[r2SCAN] Li₄TeO₅(001) surface in #87: ionisation potential from a semi-local functional = 6.29 eV, semilocal EA = 2.81 eV